LDA gives ZrO₂:Sn (Pca2₁, Sn on 3.12% of cation sites) (σ = 0, Zr₃₁SnO₆₄ SQS (one configuration), homogeneous P reversal through Pbcm, O anions traversing the metal planes) (remark: the same calculation in r2SCAN+rVV10 missed its lab check; real films switch at far lower fields) a forward intrinsic coercive field (maximum-slope estimate from the switching path) of 14.1 MV/cm and a theoretical intrinsic coercivity from the steepest slope of the polarization-reversal path, backward of 14.1 MV/cm.

LDA predicts that Al₀.₇₅Sc₀.₂₅N:P (wurtzite, 8.33% of anion sites substituted) (stress-free, one Al₃₆Sc₁₂P₄N₄₄ SQS, homogeneous ferroelectric reversal along the path through the layered-hexagonal nonpolar reference) (remark: the same calculation in r2SCAN+rVV10 missed its lab check; real films switch at far lower fields) has a forward intrinsic coercive field (maximum-slope estimate from the switching path) of 20.0 MV/cm and a theoretical intrinsic coercivity from the steepest slope of the polarization-reversal path, backward of 18.1 MV/cm.

LDA gives Pca2₁ ZrO₂ with 3.12% Ca on cation sites, compensated by vacancies on 1.56% of O sites (-2% biaxially strained (001) film, disorder represented by a single Zr₃₁CaO₆₃ SQS, concerted polarization flip along the tetragonal pathway) (remark: the same calculation in r2SCAN+rVV10 missed its lab check; real films switch at far lower fields) a forward intrinsic coercive field (maximum-slope estimate from the switching path) of 9.1 MV/cm and a theoretical intrinsic coercivity from the steepest slope of the polarization-reversal path, backward of 8.7 MV/cm.

LDA predicts that Sc/F co-substituted polar orthorhombic HfO₂, Sc at 12.5% of the cation sublattice and F at 6.25% of the anion sublattice (σ = 0, Hf₂₈Sc₄O₆₀F₄ SQS (one configuration), homogeneous P reversal through Pbcm, O anions traversing the metal planes) (remark: the same calculation in r2SCAN+rVV10 missed its lab check; real films switch at far lower fields) has a forward intrinsic coercive field (maximum-slope estimate from the switching path) of 17.1 MV/cm and a theoretical intrinsic coercivity from the steepest slope of the polarization-reversal path, backward of 17.3 MV/cm.

r²SCAN gives Pca2₁ ZrO₂ with In on 12.5% and Nb on 12.5% of the cation sites (zero external stress, single Zr₂₄In₄Nb₄O₆₄ SQS cell, concerted ferroelectric switching via tetragonal geometry) (remark: the same calculation in r2SCAN+rVV10 missed its lab check; real films switch at far lower fields) a forward intrinsic coercive field (maximum-slope estimate from the switching path) of 5.7 MV/cm and a theoretical intrinsic coercivity from the steepest slope of the polarization-reversal path, backward of 9.6 MV/cm.

r²SCAN gives polar orthorhombic (Pca21) ZrO2 with Sc on 12.5% of the cation sites and Nb on 12.5% of the cation sites (stress-free, one quasi-random Zr24Sc4Nb4O64 cell, uniform polarization reversal with oxygen crossing the cation planes, through Pbcm) (remark: the same calculation in r2SCAN+rVV10 missed its lab check; real films switch at far lower fields) a forward intrinsic coercive field (maximum-slope estimate from the switching path) of 14.9 MV/cm and a theoretical intrinsic coercivity from the steepest slope of the polarization-reversal path, backward of 14.3 MV/cm.

LDA gives Ca and Ta co-doped wurtzite GaN (4.17% and 2.08% of cation sites, respectively) (stress-free, one Ga₄₅Ca₂TaN₄₈ SQS, homogeneous ferroelectric reversal along the path through the layered-hexagonal nonpolar reference) (remark: the same calculation in r2SCAN+rVV10 missed its lab check; real films switch at far lower fields) a forward intrinsic coercive field (maximum-slope estimate from the switching path) of 37.0 MV/cm and a theoretical intrinsic coercivity from the steepest slope of the polarization-reversal path, backward of 37.0 MV/cm.

r²SCAN gives Pca2₁ HfO₂ with 3.12% Ca on cation sites, compensated by vacancies on 1.56% of O sites ((001) film, -3% biaxial strain, Hf₃₁CaO₆₃ SQS cell, homogeneous polarization switching via Pbcm with O crossing the cation planes) (remark: the same calculation in r2SCAN+rVV10 missed its lab check; real films switch at far lower fields) a forward intrinsic coercive field (maximum-slope estimate from the switching path) of 21.7 MV/cm and a theoretical intrinsic coercivity from the steepest slope of the polarization-reversal path, backward of 21.0 MV/cm.

r²SCAN gives polar orthorhombic (Pca21) Hf0.5Zr0.5O2 with Ga on 6.25% of the cation sites, Sc on 6.25% of the cation sites and compensating vacancies on 3.12% of the O sites (stress-free, one quasi-random Hf14Zr14Ga2Sc2O62 cell, uniform polarization reversal with oxygen crossing the cation planes, through Pbcm) (remark: the same calculation in r2SCAN+rVV10 missed its lab check; a more distorted form of the stress-free polar phase is lower; includes an atom's hop to another site; real films switch at far lower fields) a forward intrinsic coercive field (maximum-slope estimate from the switching path) of 15.4 MV/cm and a theoretical intrinsic coercivity from the steepest slope of the polarization-reversal path, backward of 18.0 MV/cm.

PBEsol gives polar orthorhombic (Pca21) HfO2 with Sn on 3.12% of the cation sites and uncompensated vacancies on 1.56% of the O sites (stress-free, one quasi-random Hf31SnO63 cell, uniform polarization reversal through the tetragonal structure) (remark: the same calculation in r2SCAN+rVV10 missed its lab check; real films switch at far lower fields) a forward intrinsic coercive field (maximum-slope estimate from the switching path) of 15.0 MV/cm and a theoretical intrinsic coercivity from the steepest slope of the polarization-reversal path, backward of 12.7 MV/cm.

r2SCAN+rVV10 predicts that Ga/F co-substituted polar orthorhombic Hf₀.₅Zr₀.₅O₂, Ga at 3.12% of the cation sublattice and F at 1.56% of the anion sublattice (mechanically free, single SQS configuration Zr₁₆Hf₁₅GaO₆₃F, uniform polarization flip, spacer layers turn polar and polar layers turn into spacers) (remark: this method missed its lab check; another path to the same state is lower; real films switch at far lower fields) has a forward intrinsic coercive field (maximum-slope estimate from the switching path) of 16.1 MV/cm and a theoretical intrinsic coercivity from the steepest slope of the polarization-reversal path, backward of 14.7 MV/cm.

r2SCAN+rVV10 gives charge-compensated Al/Gd co-doped polar orthorhombic HfO₂ (Pca2_1) with Al on 3.12% and Gd on 3.12% of cation sites and vacancies on 1.56% of O sites (zero external stress, single Hf₃₀AlGdO₆₃ SQS cell, concerted ferroelectric switching via tetragonal geometry) (remark: this method missed its lab check; the tetragonal structure is distorted; real films switch at far lower fields) a forward intrinsic coercive field (maximum-slope estimate from the switching path) of 18.9 MV/cm and a theoretical intrinsic coercivity from the steepest slope of the polarization-reversal path, backward of 14.8 MV/cm.

LDA predicts that charge-compensated Y/Gd co-doped polar orthorhombic HfO₂ (Pca2_1) with Y on 3.12% and Gd on 3.12% of cation sites and vacancies on 1.56% of O sites (zero external stress, single Hf₃₀YGdO₆₃ SQS cell, concerted ferroelectric switching via tetragonal geometry) (remark: the same calculation in r2SCAN+rVV10 missed its lab check; the tetragonal structure is distorted; real films switch at far lower fields) has a forward intrinsic coercive field (maximum-slope estimate from the switching path) of 15.4 MV/cm and a theoretical intrinsic coercivity from the steepest slope of the polarization-reversal path, backward of 11.9 MV/cm.

PBEsol predicts that wurtzite Al0.75Sc0.25N with La on 16.7% of the cation sites (stress-free, one quasi-random Al28Sc12La8N48 cell, uniform polarization reversal through the layered hexagonal structure) (remark: the same calculation in r2SCAN+rVV10 missed its lab check; real films switch at far lower fields) has a forward intrinsic coercive field (maximum-slope estimate from the switching path) of 15.0 MV/cm and a theoretical intrinsic coercivity from the steepest slope of the polarization-reversal path, backward of 23.0 MV/cm.

LDA predicts that polar orthorhombic (Pca21) HfO2 with Lu on 12.5% of the cation sites and Nb on 12.5% of the cation sites (stress-free, one quasi-random Hf24Lu4Nb4O64 cell, uniform polarization reversal through the tetragonal structure) (remark: the same calculation in r2SCAN+rVV10 missed its lab check; real films switch at far lower fields) has a forward intrinsic coercive field (maximum-slope estimate from the switching path) of 14.5 MV/cm and a theoretical intrinsic coercivity from the steepest slope of the polarization-reversal path, backward of 15.7 MV/cm.

LDA predicts that Pca2₁ ZrO₂ with 3.12% Ba on cation sites, compensated by vacancies on 1.56% of O sites ((001) film, +1% biaxial strain, Zr₃₁BaO₆₃ SQS cell, homogeneous polarization switching via Pbcm with O crossing the cation planes) (remark: the same calculation in r2SCAN+rVV10 missed its lab check; real films switch at far lower fields) has a forward intrinsic coercive field (maximum-slope estimate from the switching path) of 14.8 MV/cm and a theoretical intrinsic coercivity from the steepest slope of the polarization-reversal path, backward of 14.7 MV/cm.

PBEsol predicts that polar orthorhombic (Pca21) Hf0.5Zr0.5O2 with Ge on 6.25% of the cation sites ((001) film at -1% biaxial strain, one quasi-random Hf15Zr15Ge2O64 cell, uniform polarization reversal with oxygen crossing the cation planes, through Pbcm) (remark: the same calculation in r2SCAN+rVV10 missed its lab check; real films switch at far lower fields) has a forward intrinsic coercive field (maximum-slope estimate from the switching path) of 16.3 MV/cm and a theoretical intrinsic coercivity from the steepest slope of the polarization-reversal path, backward of 16.5 MV/cm.

r²SCAN gives Nb/N co-substituted polar orthorhombic Hf₀.₅Zr₀.₅O₂, Nb at 12.5% of the cation sublattice and N at 6.25% of the anion sublattice (σ = 0, Hf₁₄Zr₁₄Nb₄O₆₀N₄ SQS (one configuration), homogeneous P reversal through Pbcm, O anions traversing the metal planes) (remark: the same calculation in r2SCAN+rVV10 missed its lab check; real films switch at far lower fields) a forward intrinsic coercive field (maximum-slope estimate from the switching path) of 15.2 MV/cm and a theoretical intrinsic coercivity from the steepest slope of the polarization-reversal path, backward of 15.1 MV/cm.

r²SCAN predicts that wurtzite-structure AlN with 16.7% of its cation sites occupied by Gd ((0001) layer under equibiaxial strain of 0%, one Al₄₀Gd₈N₄₈ special quasi-random cell, domain-wall-free polarity inversion through the h-BN-like layered structure) (remark: the same calculation in r2SCAN+rVV10 missed its lab check; real films switch at far lower fields) has a forward intrinsic coercive field (maximum-slope estimate from the switching path) of 36.4 MV/cm and a theoretical intrinsic coercivity from the steepest slope of the polarization-reversal path, backward of 35.7 MV/cm.

r²SCAN predicts that orthorhombic Pca2₁ HfO₂ ((001)-oriented layer strained biaxially by 0%, whole-crystal polarization flip where former spacer layers turn polar and former polar layers turn into spacers) (remark: the same calculation in r2SCAN+rVV10 missed its lab check; real films switch at far lower fields) has a forward intrinsic coercive field (maximum-slope estimate from the switching path) of 19.4 MV/cm and a theoretical intrinsic coercivity from the steepest slope of the polarization-reversal path, backward of 19.4 MV/cm.

r2SCAN+rVV10 gives Pca2₁ ZrO₂ with 6.25% Gd on cation sites, compensated by vacancies on 1.56% of O sites (Zr₃₀Gd₂O₆₃ SQS (one configuration), (111) film strained biaxially by 0%, collective polarization reversal with role reversal of polar and spacer layers) (remark: this method missed its lab check; real films switch at far lower fields) a forward intrinsic coercive field (maximum-slope estimate from the switching path) of 4.9 MV/cm and a theoretical intrinsic coercivity from the steepest slope of the polarization-reversal path, backward of 5.1 MV/cm.

r2SCAN+rVV10 predicts that Pca2₁ Hf₀.₅Zr₀.₅O₂ with 6.25% Sc on cation sites, compensated by vacancies on 1.56% of O sites (+1% biaxially strained (111) film, disorder represented by a single Hf₁₅Zr₁₅Sc₂O₆₃ SQS, concerted polarization flip along the tetragonal pathway) (remark: this method missed its lab check; real films switch at far lower fields) has a forward intrinsic coercive field (maximum-slope estimate from the switching path) of 11.2 MV/cm and a theoretical intrinsic coercivity from the steepest slope of the polarization-reversal path, backward of 10.6 MV/cm.

LDA predicts that wurtzite-structure Ga₀.₇₅Sc₀.₂₅N with 4.17% of its cation sites occupied by In (stress-free, one Ga₃₄Sc₁₂In₂N₄₈ SQS, homogeneous ferroelectric reversal along the path through the layered-hexagonal nonpolar reference) (remark: the same calculation in r2SCAN+rVV10 missed its lab check; real films switch at far lower fields) has a forward intrinsic coercive field (maximum-slope estimate from the switching path) of 23.9 MV/cm and a theoretical intrinsic coercivity from the steepest slope of the polarization-reversal path, backward of 23.8 MV/cm.

PBEsol gives Pca2₁ HfO₂ with 6.25% Al on cation sites, compensated by vacancies on 1.56% of O sites (Hf₃₀Al₂O₆₃ SQS (one configuration), (111) film strained biaxially by +1%, collective polarization reversal with role reversal of polar and spacer layers) (remark: the same calculation in r2SCAN+rVV10 missed its lab check; real films switch at far lower fields) a forward intrinsic coercive field (maximum-slope estimate from the switching path) of 13.0 MV/cm and a theoretical intrinsic coercivity from the steepest slope of the polarization-reversal path, backward of 8.3 MV/cm.